DFT results

Within B2GP-PLYP-D3(BJ)//ωB97X-D3(BJ), the gas-phase dissociative ionization e⁻ + ZrEtCl → ZrEt⁺ (rearranged) + Cl + 2 e⁻ (remark: not checked against measurements; a ground state's spin is unsure) is found to have a thermochemical onset at 0 K of 11.10 eV.
an unsupported 4-cation-layer slab model of the brookite TiO2 (010) surface (bare slab, Miller indices for a 9.2 × 5.4 × 5.1 Å cell) was studied in one-shot HSE06 on r2SCAN+rVV10 orbitals and geometries (remark: this method missed its lab check; the k-mesh can miss a band edge), where its ionisation potential from the bulk valence band maximum averaged over the two faces equals 8.05 eV.
gaseous FeMe(CO) (name: carbonyl(methyl)iron) was studied in ωB97M-V//ωB97X-D3(BJ) (remark: not checked against measurements; spin-contaminated), where its EA (adiabatic) equals 0.89 eV.
the reaction CoCp(CO)2(g) + Si2H6(g) → CoSi2(s) + 5/2 C2H2(g) + 2 CO(g) + 3 H2(g) was studied in rev-vdW-DF2 (remark: this method missed its lab check, putting depositions too far uphill), where its electronic energy of reaction equals 5.11 eV, its ΔG at 200 °C with each gas at 1 bar equals 1.16 eV, its ΔG at 300 °C with each gas at 1 bar equals 0.43 eV and its ΔG at 400 °C with each gas at 1 bar equals -0.30 eV.